{"formula": "RbCu3SSe", "sg": "P3m1", "xc": "GGA-PBEsol", "hole mass (harmonic mean over directions) [m_e]": 0.561, "shear modulus (Hill average) [GPa]": 10.77, "Young's modulus (Hill average) [GPa]": 27.12, "elastic constant C11 [GPa]": 43.16, "elastic constant C12 [GPa]": 13.63}
{"formula": "AgCsH3", "sg": "I4/mmm, No. 139", "xc": "BEEF-vdW", "hole mass (harmonic mean over directions) [m_e]": 0.758}